First-principles data

* MnSrBaO4 (space group I4mm), T/K = 600: r²SCAN+U lattice thermal conductivity (a) 4.0 W/(m K), lattice thermal conductivity (b) 4.0 W/(m K), lattice thermal conductivity (c) 2.0 W/(m K)
* Zn2NF (space group Pna21): r2SCAN meta-GGA spontaneous polarisation 5.1 μC/cm², switching barrier upper bound 10.0 meV/atom, polar well depth upper bound 10.0 meV/atom, ideal switching field upper bound 29.6 MV/cm, non-polar reference's energy above the crystal 10.0 meV/atom